First-principles data

We ran r2SCAN on r2SCAN+rVV10 geometries on a free-standing (101) slab of polar orthorhombic (Pca21) ZrO$_2$ with 8 cation layers (polar c axis, 3 NH substituting for O per face in a 37 Å² surface cell) (remark: not checked against measurements; includes the effect of the field from its faces' net charge; the bare film is only metastable; it may have no barrier to the lower form; only metastable) and found that its reaction energy relative to the bare film per O replaced by NH, with NH$_3$ consumed and H$_2$O released (negative if favorable) is 0.980 eV. When a free-standing (101) slab of polar orthorhombic (Pca21) Hf$_{0.5}$Zr$_{0.5}$O$_2$ with 8 cation layers (c is the polar axis, cation planes alternate between Hf and Zr, per 1×2 cell of 74 Å²: 3 × F⁻ addition on the positive surface, 3 × O-to-F exchange on the negative surface) is calculated with PBEsol on r2SCAN+rVV10 geometries (remark: not checked against measurements; includes the effect of the field from its faces' net charge; the bare film is only metastable), the formation energy per surface charge pair from the bare film and HF, with H$_2$O as byproduct (negative values are favorable) is -3.148 eV.